| formula | system | theory | Mn-As bond length (4 nearest As atoms) [Å] |
|---|---|---|---|
| zinc-blende indium arsenide | substitutional manganese impurity at the indium site, net charge: -1, number of unpaired electrons: 5 | r2SCAN | 2.54 |